Simulation summary

When the (0 1 0) facet of TiSi [Cmmm, no. 65] (10.3 Å thick layer) is calculated with PBEsol, the work function is 3.73 eV.

When the (0 1 0) facet of Fe2Co [Fmmm, no. 69] (4.0 Å thick layer) is calculated with PBEsol, the work function is 4.90 eV.

When the (1 1 0) facet of PtF4 [Fdd2, no. 43] (10.1 Å thick layer) is calculated with PBE, the work function is 8.29 eV.

We ran r2SCAN on the (0 1 0) facet of NbSn2 [Fddd, no. 70] (7.4 Å thick layer) and found that its work function is 4.12 eV.

When a (11-20) surface slab of NbN (~9 Å thick, outermost Nb replaced by In) is calculated with PBE, the work function is 3.85 eV.

When the (0 0 1) facet of MnSe2 [Pa-3, no. 205] (11.6 Å thick layer) is calculated with PBEsol (remark: not the ground state), the work function is 4.78 eV.

When the (0 0 1) facet of B27-TiB (6.7 Å thick layer) is calculated with LDA, the work function is 3.89 eV.

We ran PBE on the (100) surface of PdAg2 [C2/m] (4.2 Å film) and found that its work function is 4.49 eV.

We ran PBE on the (11-20) facet of Nb2WCN2 [P3m1, no. 156] (7.4 Å thick layer) and found that its work function is 4.20 eV.

When In substituting for Sn in a sheet of HfSnMoS6 (1 in 4) is calculated with r2SCAN (remark: doubtful), the work function is 6.04 eV.

When the (10-10) surface of HfTiN2 [P-3m1] (5.3 Å film) is calculated with PBEsol, the work function is 4.02 eV.

We ran PBE on the (0 1 0) facet of CoNiCu [Imm2, no. 44] (5.3 Å thick layer) and found that its work function is 4.47 eV.

When the (0 0 1) facet of CoAl5 [P2/m, no. 10] (19.4 Å thick layer) is calculated with r2SCAN, the work function is 4.12 eV.

When the (11-20) facet of ordered Ta0.5Nb0.5C [P-6m2, no. 187] (7.3 Å thick layer) is calculated with LDA, the work function is 4.42 eV.

We ran r2SCAN+rVV10 on a sheet of WReS4 [Cm] (2 layers) and found that its work function is 4.41 eV.

When the (11-20) facet of ordered W0.5Mo0.5C [P-6m2, no. 187] (8.7 Å thick layer) is calculated with PBEsol, the work function is 4.55 eV.

We ran PBE on the (10-10) facet of CoFe [R-3m, no. 166] (5.7 Å thick layer) and found that its work function is 3.60 eV.

We ran LDA on a (101) surface slab of PdPt (≈11-Å-thick layer, film plane {111} in the underlying cubic frame, outermost Pd exchanged for Au) and found that its work function is 5.99 eV.

We ran PBEsol on a (110) surface slab of ScPdSb (~9 Å thick, indexed on the ordered crystal's axes, outermost Sb replaced by Ga) and found that its work function is 3.56 eV.

We ran optB88-vdW on a sheet of HfTaSe4 [P2/m] (3 layers) and found that its work function is 5.08 eV.

When the (1 0 0) facet of YPd2Sb2 [P4/nmm, no. 129] (8.9 Å thick layer) is calculated with PBE, the work function is 4.08 eV.

We ran r2SCAN on the (1 0 0) facet of orthorhombic Cu2GeSe3 (7.9 Å thick layer) and found that its work function is 5.11 eV.

When the (11-20) surface of CaGe2 [P63mc] (4.0 Å film) is calculated with PBE, the work function is 3.28 eV.

We ran LDA on the (0 0 1) facet of orthorhombic TiNiSi [Pnma, no. 62] (10.5 Å thick layer) and found that its work function is 4.17 eV.

When Ag (Fm-3m) is measured, the work function is 4.7 eV (mean of literature values). We ran PBEsol on the (10-11) facet of Ag [R-3m, no. 166] (4.9 Å thick layer) and found that its work function is 4.64 eV.

We ran rev-vdW-DF2 on the (0 0 1) facet of W2MoSi6 [Fmmm, no. 69] (20.4 Å thick layer) and found that its work function is 4.58 eV.

We ran vdW-DF-C09 on the (11-20) surface of PtTe [R-3m] (7.9 Å film) and found that its work function is 4.91 eV.

We ran LDA on the (0 1 0) facet of ZrTaN2 [C2/m, no. 12] (4.6 Å thick layer) and found that its work function is 3.56 eV.

When Pb substituting for Bi (site 2 of 2) in a sheet of Bi2InSbS2Te4 (1 in 4) is calculated with HSE06, the work function is 5.65 eV.

We ran r2SCAN on the (10-10) surface of C14 ScMn2 [P63/mmc] (4.2 Å film) (remark: doubtful) and found that its work function is 3.20 eV.

We ran r2SCAN on the (1 0 0) facet of Ni2MnGa [I4/mmm, no. 139] (5.6 Å thick layer) and found that its work function is 4.38 eV.

We ran revPBE on the (1 0 0) facet of Ni2Ag3 [C2/m, no. 12] (7.6 Å thick layer) and found that its work function is 4.33 eV.